DFT results

r2SCAN+rVV10 run on (Sr, Ta) co-doped monoclinic ZrO₂ (P21/c) with 6.25% Sr and 12.5% Ta on the cation sites, fully relaxed, single Zr₂₆Ta₄Sr₂O₆₄ SQS finished: mean Born dynamical charge of Ta = 6.19 e, mean Born dynamical charge of Zr = 5.33 e, mean Born dynamical charge of Sr = 2.63 e, mean Born dynamical charge of O = -2.64 e